Q: What does r²SCAN give for Li6MgH8 (Fm-3m)?
A: The electron effective mass for density of states calculations is 1.6 m0, the N_C (300 K) is 5.3e+19 per cm³, the energy separation to the next conduction band is 0.00 eV, the effective mass of holes is 1.0 m0, the m*_DOS,h is 2.6 m0 and the effective density of states in the valence band at 300 K is 1.1e+20 per cm³.

Task: estimate the r²SCAN result for Ba4Ga3Sn (Pmm2).
Answer: total spin magnetization with SOC 1.41 μB per formula unit

Task: estimate the r²SCAN+rVV10 result for BiAlSCl4 (I-4).
Answer: CBM effective mass 3.10 m0

Q: What does r²SCAN give for Y6Mg5In (Cmmm)?
A: The C_abs/V of a small sphere in water (400–700 nm) is 18 μm²/μm³ and the C_abs/V of a small sphere in water (700–1350 nm) is 5.9 μm²/μm³.

Task: estimate the r²SCAN+rVV10 result for GaSnBiTe (R3m).
Answer: real part ε_1 of the complex permittivity for 633 nm light 18 and imaginary relative permittivity (2nk) at 633 nm 11

Q: What does r²SCAN give for Ru2AlP (P4/mmm)?
A: The mean atoms-in-molecules (AIM) charge on Ru is -0.97 e, the mean atoms-in-molecules (AIM) charge on Al is 2.05 e and the mean atoms-in-molecules (AIM) charge on P is -0.11 e.

Q: What does r²SCAN+rVV10 give for CsGeAsTe3 (P21/m)?
A: The Ge NQCC (absolute value) is 29.6 MHz, the highest ν_NQR(Ge) is 4.93 MHz, the electric field gradient (EFG) V_zz at arsenic nuclei is -2.33 ×10²¹ V/m², the EFG asymmetry (As) is 0.66, the As NQCC (absolute value) is 17.5 MHz and the highest ν_NQR(As) is 9.36 MHz.

Task: estimate the r²SCAN result for BaScCo4P4 (P4/mmm).
Answer: Drude plasma frequency 3.61 eV, rms electron group velocity at E_F 4.21 ×10⁵ m/s, bulk resistivity × electron mean free path 16.7 ×10⁻¹⁶ Ω m², min. plasma freq. 2.14 eV, maximum plasma frequency 4.15 eV and ρλ product along the best axis 12.8 ×10⁻¹⁶ Ω m²

Task: estimate the r²SCAN+rVV10 result for RbUOBr4 (C2/m).
Answer: electric field gradient (EFG) V_zz at rubidium nuclei 1.76 ×10²¹ V/m², EFG asymmetry (Rb) 0.51, Rb NQCC (absolute value) 5.68 MHz, highest ν_NQR(Rb) 2.96 MHz, electric field gradient (EFG) V_zz at oxygen nuclei 2.41 ×10²¹ V/m² and EFG asymmetry (O) 0.20

Q: What does r²SCAN+rVV10 give for TlAcCl (R-3m)?
A: The enthalpy of formation is -1.57 eV/atom.

Q: What does r²SCAN give for Nb4CrRu3 (P4/mmm)?
A: The ε_2 at 3 eV excluding the intraband (Drude) term is 26 and the ε_2 at 5 eV excluding the intraband (Drude) term is 18.

Q: What does HSE06 give for FeZr2F11 (Ibam)?
A: The theoretical band-gap energy is 5.13 eV.